We ran ωB97M-V/C-PCM//B3LYP-D4 on the aqueous cleavage of the Y-O bond of YCl2(H2O)-OY(OH)2(H2O) (a cluster model of Y2O3) by H2O2 (keeping its O-O bond) (3 further explicit waters, etchant at 1 mol/L, a path on which the metal first binds the new group) (remark: this method missed its lab check; in ωB97M-V/SMD it lies below a neighboring minimum, so is no barrier from that side; includes the metal's uptake of water; the metal may hold too few waters; forms with a further bridge, which can be much lower, were left out) and found that its free energy of the hydrogen-transfer transition state TS2 with respect to the isolated reactants at 25 °C is -125.8 kJ/mol.
When the reaction in which aqueous F⁻ cleaves the Si-Br bond of SiH$_{3}$-Br (3 further explicit waters, etchant at 1 mol/L, associative path) is calculated with ωB97M-V/C-PCM//B3LYP-D4 (remark: this method missed its lab check; no saddle was found, so a constrained structure stands in for it), the ΔG(isolated reactants → transition state 2) for cleavage of the Si–Br bond at 25 °C is -49.4 kJ/mol.
When the reaction of GeCl(OH)$_{2}$–OGeH$_{3}$ (model compound for GeO$_{2}$) with HF and the H$_{3}$O⁺ ion that cleaves the Ge–O linkage in water (3 further explicit waters, etchant at 1 mol/L, its parts already together, associative path) is calculated with ωB97M-V/C-PCM//B3LYP-D4 (remark: this method missed its lab check; in ωB97M-V/SMD it lies below a neighboring minimum, so is no barrier from that side), the free energy of the hydrogen-transfer transition state TS2 with respect to the isolated reactants at 25 °C is 19.9 kJ/mol.
When Ge-O bond breaking by H$_{2}$O$_{2}$(aq), without O-O scission, in GeO$_{2}$ modeled as a GeF$_{3}$-OGe(OH)$_{3}$ cluster (3 further explicit waters, etchant at 1 mol/L, associative path) is calculated with r²SCAN-D4/SMD//B3LYP-D4 (remark: this method missed its lab check; in ωB97M-V/SMD it lies below a neighboring minimum, so is no barrier from that side), the free energy of the hydrogen-transfer transition state TS2 with respect to the isolated reactants at 25 °C is -24.1 kJ/mol, the Gibbs free energy of the fourth transition state (H transfer) relative to the separated reactants at 25 °C is -37.2 kJ/mol and the G$_{rel}$ (TS5, H transfer, 25 °C, zero at separated reactants) is -38.1 kJ/mol.
We ran PBE0-D3(BJ)/SMD//B3LYP-D4 on the aqueous hydrolysis of the silicon model compound SiH$_{2}$(OH)-Si(SiH$_{3}$)$_{3}$ at the Si-Si bond (3 further explicit waters, in pure water, direct path with no adduct) (remark: this method missed its lab check; in ωB97M-V/SMD it lies below a neighboring minimum, so is no barrier from that side) and found that its free energy of the hydrogen-transfer transition state TS2 with respect to the isolated reactants at 25 °C is 42.7 kJ/mol.
When the aqueous cleavage of the Ga-As bond of Ga(OH)2(H2O)-AsH2 (a cluster model of GaAs) by OH⁻ (1 further explicit water, etchant at 1 mol/L, hydrolysis) is calculated with PBE0-D3(BJ)/SMD//B3LYP-D4 (remark: this method missed its lab check; in ωB97M-V/SMD it lies below a neighboring minimum, so is no barrier from that side; includes the metal's uptake of water; the metal may hold too few waters; with so few waters the separated reactants lie too high, so the etchant seems too reactive), the free energy of the hydrogen-transfer transition state TS2 with respect to the isolated reactants at 25 °C is 0.4 kJ/mol.
When the aqueous cleavage of the Ga-P bond of Ga(OH)2(H2O)-PH2 (a cluster model of GaP) by OH⁻ (4 further explicit waters, etchant at 1 mol/L, hydrolysis) is calculated with r²SCAN-D4/SMD//B3LYP-D4 (remark: this method missed its lab check; in ωB97M-V/SMD it lies below a neighboring minimum, so is no barrier from that side; includes the metal's uptake of water; the metal may hold too few waters), the free energy of the hydrogen-transfer transition state TS2 with respect to the isolated reactants at 25 °C is 3.1 kJ/mol.
When aqueous-phase Si–Ge bond scission by HF$_{2}$⁻ in the Si(OSiH$_{3}$)(GeH$_{3}$)$_{2}$-GeH$_{3}$ model cluster for SiGe under native oxide (3 further explicit waters, etchant at 1 mol/L, associative path) is calculated with LC-ωPBE-D3(BJ)/SMD//B3LYP-D4 (remark: this method missed its lab check; no saddle was found, so a constrained structure stands in for it), the ΔG(isolated reactants → transition state 2) for cleavage of the Si–Ge bond at 25 °C is 85.5 kJ/mol.
When the NH$_{3}$-aided breaking of the Si-Si bond by H2O under aqueous conditions in silicon modeled as the cluster Si(SiH$_{3}$)$_{2}$(OH)-SiH$_{3}$ (3 further explicit waters, etchant at 1 mol/L, associative path) is calculated with PBE0-D3(BJ)/SMD//B3LYP-D4 (remark: this method missed its lab check; no saddle was found, so a constrained structure stands in for it), the Gibbs energy change from the separated reactants to transition state 2 (Si–Si bond scission) at 25 °C is 84.4 kJ/mol.
We ran LC-ωPBE-D3(BJ)/SMD//B3LYP-D4 on the solution-phase oxidation by HO$_{2}$⁻ of the Ge–Si linkage in Ge(SiH$_{3}$)$_{3}$–SiH$_{3}$ (a cluster mimicking SiGe, with water as solvent) (3 further explicit waters, etchant at 1 mol/L, multistep oxidation) (remark: this method missed its lab check; no saddle was found, so a constrained structure stands in for it) and found that its ΔG(isolated reactants → transition state 2) for cleavage of the Ge–Si bond at 25 °C is 32.2 kJ/mol.
When the aqueous cleavage of the Si-O bond of Si(CH3)3-OSiH3 (a cluster model of a low-k organosilicate) by acetic acid (3 further explicit waters, etchant at 1 mol/L, associative path) is calculated with PBE0-D3(BJ)/SMD//B3LYP-D4 (remark: this method missed its lab check; in ωB97M-V/SMD it lies below a neighboring minimum, so is no barrier from that side), the Gibbs energy of the Si–O cleavage/H-transfer transition state TS2 at 25 °C relative to the reactants at infinite separation is 109.6 kJ/mol.
We ran ωB97M-V/C-PCM//B3LYP-D4 on aqueous-phase oxidation by the HO$_{2}$⁻ anion of the Ge–H bond in SiGe modeled as a Ge(SiH$_{3}$)$_{2}$(OH)–H cluster (3 further explicit waters, etchant at 1 mol/L, multistep oxidation) (remark: this method missed its lab check; probably too high, as this functional overestimates saddles with a long O-O bond) and found that its G(TS2) − G(separated reactants) at 25 °C (TS2: H–O formation, Ge–H and O–O cleavage) is 113.8 kJ/mol.